Computed values

Crystal, System, Theory, Remark, Rising-edge energy at 0.25 Mb in the O K-edge absorption spectrum [eV], Intensity-weighted mean energy of the O K-edge absorption (528–548 eV) [eV], O K-edge XAS peak position (1st of 2 peaks) [eV], O K-edge XAS peak position (peak 2 of 2) [eV]
a-InGaZnO4, "O atom (of a hydroxyl; neighbours Ga at 1.98 Å (which has 5 O), In at 2.21 Å (5 O), In at 2.54 Å (6 O); H at 0.975 Å; 0.98 Å from the defect) at interstitial H (charge +1; as a hydroxyl; nearest metals Ga at 2.5 Å, In at 2.7 Å, In at 2.8 Å, Ga at 3.1 Å and In at 3.1 Å), 1 eV line broadening, absolute energy scale set by the measured peak of ZnO", r²SCAN with a full core hole, such values missed their lab check; a learned potential made the glass, 533.98, 538.98, 536.2, 543.5